Simulation summary

We ran r2SCAN+rVV10 on the (112̄0) face of Zr₅Te₆ in P3̄m1, no. 164 (Zr₂Te₄ (out of Zr₃Te₆) termination above Zr and, on the other side, ZrTe₂ (out of Zr₃Te₆) termination above Zr) and found that its mean surface energy γ is 1.02 J/m^2 and its average isotropic surface stress (positive = tensile) is 0.6 N/m.